DFT results

compound  system  theory  remark  result
bare Nb(110)  ordered monolayer of the carboxylic acid C13H26O2 (R-COOH → RCOO* + ½ H2, R = dodecyl), 3.72 molecules per nm², 2 per cell  rev-vdW-DF2  this kind of calculation missed its lab check; such changes were mostly too negative; a carboxylate has bent over, and binds through its carbon too  WF shift vs. uncoated substrate -1.02 eV
(111) face of bare gold  ordered monolayer of the alcohol C4H10O (R-OH → RO* + ½ H2, R = butyl), 4.58 molecules/nm², 1 per cell  BEEF-vdW on rev-vdW-DF2 geometries  this kind of calculation missed its lab check; such changes were mostly too negative; without the herringbone reconstruction  WF shift vs. uncoated substrate -0.69 eV
bare tetragonal SrTiO3(001), SrO-ended  ordered monolayer of the phosphonic acid C4H11O3P (R-PO(OH)2 → RPO3H* + H*, R = butyl, H* on a surface anion), 3.3 molecules/nm², 1 per cell  rev-vdW-DF2  this kind of calculation missed its lab check; such changes were mostly too negative; protons moved, so the layer isn't quite the equation's product  work function change upon coating (vacuum level shift, no band bending) 2.69 eV
bare monoclinic WO3(001)  ordered monolayer of C6H6O (R-OH → RO* + H*, R = phenyl, H* on a surface anion), 3.69 molecules per nm², 2 per cell  BEEF-vdW on rev-vdW-DF2 geometries  this kind of calculation missed its lab check; such changes were mostly too negative; protons moved, so the layer isn't quite the equation's product  work function change upon coating (vacuum level shift, no band bending) -1.26 eV
(110) face of bare tungsten  ordered monolayer of the carboxylic acid C8H8O2 (R-COOH → RCOO* + ½ H2, R = benzyl), 4.72 molecules/nm², 2 per cell  r²SCAN+rVV10 on rev-vdW-DF2 geometries  this kind of calculation missed its lab check; such changes were mostly too negative; a carboxylate has bent over, and binds through its carbon too  WF shift vs. uncoated substrate -1.59 eV
bare Pt(111)  ordered monolayer of the alkyne C8H6 (R-C≡CH → RCC* + ½ H2, R = phenyl), 5 molecules per nm², 2 per cell  optB88-vdW on rev-vdW-DF2 geometries  this kind of calculation missed its lab check; such changes were mostly too negative; noisy by about 0.05 eV; includes a rearrangement of the surface  WF shift vs. uncoated substrate -2.50 eV
(111) face of bare silver  ordered monolayer of the thiol C11H25NS (R-SH → RS* + ½ H2, R = 11-aminoundecyl), 5.56 molecules/nm², 2 per cell  r²SCAN+rVV10 on rev-vdW-DF2 geometries  this kind of calculation missed its lab check; without the metal adatoms that real thiolates bind; such changes were mostly too negative  WF shift vs. uncoated substrate -1.20 eV
adsorbate-free TiN(100)  ordered monolayer of the sulfonic acid C10H5F17O3S (R-SO3H → RSO3* + ½ H2, R = 1H,1H,2H,2H-perfluorodecyl), 2.8 molecules/nm², 1 per cell  optB88-vdW on rev-vdW-DF2 geometries  this kind of calculation missed its lab check; such changes were mostly too negative; noisy by about 0.05 eV  WF shift vs. uncoated substrate 1.52 eV
(111) face of bare iridium  ordered monolayer of the carboxylic acid C12H22O2 (R-COOH → RCOO* + ½ H2, R = undec-10-enyl), 5.24 molecules/nm², 1 per cell  rev-vdW-DF2  this kind of calculation missed its lab check; such changes were mostly too negative  WF shift vs. uncoated substrate -1.90 eV
(110) face of bare tantalum  ordered monolayer of the carboxylic acid C8H8O2 (R-COOH → RCOO* + ½ H2, R = benzyl), 3.72 molecules/nm², 2 per cell  BEEF-vdW on rev-vdW-DF2 geometries  this kind of calculation missed its lab check; such changes were mostly too negative; a carboxylate has bent over, and binds through its carbon too  WF shift vs. uncoated substrate -1.03 eV
hydroxylated wurtzite ZnO(0001), with 5.6 bridging OH per nm²  ordered monolayer of the silanetriol C18H40O3Si (O-H* + R-Si(OH)3 → O-Si(OH)2R* + H2O, R = octadecyl), 3.7 molecules/nm², 2 per cell  optB88-vdW on rev-vdW-DF2 geometries  this kind of calculation missed its lab check; the polar slab has an unscreened field; such changes were mostly too negative; the silanes aren't cross-linked; protons moved, so the layer isn't quite the equation's product; includes a rearrangement of the surface  work function change upon coating (vacuum level shift, no band bending) 2.10 eV
hexagonal La2O3, clean (0001) surface  ordered monolayer of the alcohol C8H18O (R-OH → RO* + H*, R = octyl, H* on a surface anion), 3.74 molecules/nm², 2 per cell  rev-vdW-DF2  this kind of calculation missed its lab check; such changes were mostly too negative; includes a rearrangement of the surface  work function change upon coating (vacuum level shift, no band bending) -1.32 eV
(111) face of bare nickel  ordered monolayer of the thiol C11H22S (R-SH → RS* + ½ H2, R = undec-10-enyl), 4.81 molecules/nm², 1 per cell  optB88-vdW on rev-vdW-DF2 geometries  this kind of calculation missed its lab check; such changes were mostly too negative; noisy by about 0.05 eV  WF shift vs. uncoated substrate -1.72 eV
adsorbate-free TiC(100)  ordered monolayer of the carboxylic acid C7H6O2 (R-COOH → RCOO* + ½ H2, R = phenyl), 4.29 molecules/nm², 2 per cell  BEEF-vdW on rev-vdW-DF2 geometries  this kind of calculation missed its lab check; such changes were mostly too negative  WF shift vs. uncoated substrate -0.65 eV
(0001) face of bare ruthenium  ordered monolayer of the sulfonic acid C10H5F17O3S (R-SO3H → RSO3* + ½ H2, R = 1H,1H,2H,2H-perfluorodecyl), 3.17 molecules/nm², 2 per cell  r²SCAN+rVV10 on rev-vdW-DF2 geometries  this kind of calculation missed its lab check; such changes were mostly too negative  WF shift vs. uncoated substrate -0.83 eV
bare Rh(111)  ordered monolayer of the thiol C6H5F9S (R-SH → RS* + ½ H2, R = 1H,1H,2H,2H-perfluorohexyl), 2.3 molecules per nm², 1 per cell  BEEF-vdW on rev-vdW-DF2 geometries  this kind of calculation missed its lab check; such changes were mostly too negative  WF shift vs. uncoated substrate 0.06 eV